Computed values

binary-encounter-Bethe (BEB) theory on G0W0 levels//ωB97X-D3(BJ) predicts that gaseous ScPhCl2 (name: dichloro(phenyl)scandium) (remark: not checked against measurements) has a Maxwellian electron-impact ionization rate coefficient at T_e = 2 eV of 6.8e-16 m³/s, a Maxwellian electron-impact ionization rate coefficient at T_e = 3 eV of 5.6e-15 m³/s, a Maxwellian electron-impact ionization rate coefficient at T_e = 5 eV of 3.6e-14 m³/s and a Maxwellian electron-impact ionization rate coefficient at T_e = 10 eV of 1.8e-13 m³/s. binary-encounter-Bethe (BEB) theory on G0W0 levels//ωB97X-D3(BJ) predicts that gaseous ZrF4(PH3) (name: tetrafluoro(phosphine)zirconium) (remark: not checked against measurements) has a Maxwellian electron-impact ionization rate coefficient at T_e = 2 eV of 7.9e-17 m³/s, a Maxwellian electron-impact ionization rate coefficient at T_e = 3 eV of 1e-15 m³/s, a Maxwellian electron-impact ionization rate coefficient at T_e = 5 eV of 9.7e-15 m³/s and a Maxwellian electron-impact ionization rate coefficient at T_e = 10 eV of 6.6e-14 m³/s. binary-encounter-Bethe (BEB) theory on G0W0 levels//ωB97X-D3(BJ) predicts that gaseous cyclopentanone (remark: not checked against measurements) has a Maxwellian electron-impact ionization rate coefficient at T_e = 2 eV of 2.1e-16 m³/s, a Maxwellian electron-impact ionization rate coefficient at T_e = 3 eV of 2e-15 m³/s, a Maxwellian electron-impact ionization rate coefficient at T_e = 5 eV of 1.5e-14 m³/s and a Maxwellian electron-impact ionization rate coefficient at T_e = 10 eV of 8.7e-14 m³/s. binary-encounter-Bethe (BEB) theory on G0W0 levels//ωB97X-D3(BJ) gives gaseous SbH2(OtBu) (name: (tert-butoxo)dihydridoantimony) (remark: not checked against measurements) a Maxwellian electron-impact ionization rate coefficient at T_e = 2 eV of 4.7e-16 m³/s, a Maxwellian electron-impact ionization rate coefficient at T_e = 3 eV of 3.9e-15 m³/s, a Maxwellian electron-impact ionization rate coefficient at T_e = 5 eV of 2.6e-14 m³/s and a Maxwellian electron-impact ionization rate coefficient at T_e = 10 eV of 1.3e-13 m³/s. binary-encounter-Bethe (BEB) theory on G0W0 levels//ωB97X-D3(BJ) gives gaseous ZrCpMe2 (name: (cyclopentadienyl)dimethylzirconium) (remark: not checked against measurements) a Maxwellian electron-impact ionization rate coefficient at T_e = 2 eV of 1.8e-15 m³/s, a Maxwellian electron-impact ionization rate coefficient at T_e = 3 eV of 9.6e-15 m³/s, a Maxwellian electron-impact ionization rate coefficient at T_e = 5 eV of 4.7e-14 m³/s and a Maxwellian electron-impact ionization rate coefficient at T_e = 10 eV of 2e-13 m³/s. binary-encounter-Bethe (BEB) theory on G0W0 levels//ωB97X-D3(BJ) gives gaseous NbCl5(NH3) (name: amminepentachloroniobium) (remark: not checked against measurements) a Maxwellian electron-impact ionization rate coefficient at T_e = 2 eV of 5.3e-16 m³/s, a Maxwellian electron-impact ionization rate coefficient at T_e = 3 eV of 5e-15 m³/s, a Maxwellian electron-impact ionization rate coefficient at T_e = 5 eV of 3.5e-14 m³/s and a Maxwellian electron-impact ionization rate coefficient at T_e = 10 eV of 1.8e-13 m³/s. binary-encounter-Bethe (BEB) theory on G0W0 levels//ωB97X-D3(BJ) predicts that gaseous Hf(NMe2)2(OH) (name: bis(dimethylamido)(hydroxo)hafnium) (remark: not checked against measurements) has a Maxwellian electron-impact ionization rate coefficient at T_e = 2 eV of 2.2e-15 m³/s, a Maxwellian electron-impact ionization rate coefficient at T_e = 3 eV of 1e-14 m³/s, a Maxwellian electron-impact ionization rate coefficient at T_e = 5 eV of 4.7e-14 m³/s and a Maxwellian electron-impact ionization rate coefficient at T_e = 10 eV of 2e-13 m³/s. binary-encounter-Bethe (BEB) theory on G0W0 levels//ωB97X-D3(BJ) gives gaseous Ru(acac)3 (name: tris(acetylacetonato)ruthenium) (remark: not checked against measurements) a Maxwellian electron-impact ionization rate coefficient at T_e = 2 eV of 2.3e-15 m³/s, a Maxwellian electron-impact ionization rate coefficient at T_e = 3 eV of 1.5e-14 m³/s, a Maxwellian electron-impact ionization rate coefficient at T_e = 5 eV of 8.2e-14 m³/s and a Maxwellian electron-impact ionization rate coefficient at T_e = 10 eV of 4e-13 m³/s. binary-encounter-Bethe (BEB) theory on Hartree-Fock orbitals with an ωB97M-V threshold gives gaseous Mo(OMe)3 (name: trimethoxomolybdenum) (remark: not checked against measurements) a Maxwellian electron-impact ionization rate coefficient at T_e = 2 eV of 5.2e-16 m³/s and a Maxwellian electron-impact ionization rate coefficient at T_e = 3 eV of 3.5e-15 m³/s. binary-encounter-Bethe (BEB) theory on G0W0 levels//ωB97X-D3(BJ) gives gaseous Se(SiMe3)2 (name: bis(trimethylsilyl)selenium) (remark: not checked against measurements) a Maxwellian electron-impact ionization rate coefficient at T_e = 2 eV of 1.1e-15 m³/s, a Maxwellian electron-impact ionization rate coefficient at T_e = 3 eV of 8e-15 m³/s, a Maxwellian electron-impact ionization rate coefficient at T_e = 5 eV of 4.9e-14 m³/s and a Maxwellian electron-impact ionization rate coefficient at T_e = 10 eV of 2.4e-13 m³/s. binary-encounter-Bethe (BEB) theory on G0W0 levels//ωB97X-D3(BJ) predicts that gaseous InMe(OSiH3) (name: methyl(siloxo)indium) (remark: not checked against measurements) has a Maxwellian electron-impact ionization rate coefficient at T_e = 2 eV of 4.9e-16 m³/s, a Maxwellian electron-impact ionization rate coefficient at T_e = 3 eV of 3.5e-15 m³/s, a Maxwellian electron-impact ionization rate coefficient at T_e = 5 eV of 2.1e-14 m³/s and a Maxwellian electron-impact ionization rate coefficient at T_e = 10 eV of 1e-13 m³/s. binary-encounter-Bethe (BEB) theory on G0W0 levels//ωB97X-D3(BJ) gives gaseous Te(vinyl) (name: vinyltellurium) (remark: not checked against measurements) a Maxwellian electron-impact ionization rate coefficient at T_e = 2 eV of 9.1e-16 m³/s, a Maxwellian electron-impact ionization rate coefficient at T_e = 3 eV of 5.2e-15 m³/s, a Maxwellian electron-impact ionization rate coefficient at T_e = 5 eV of 2.5e-14 m³/s and a Maxwellian electron-impact ionization rate coefficient at T_e = 10 eV of 1e-13 m³/s.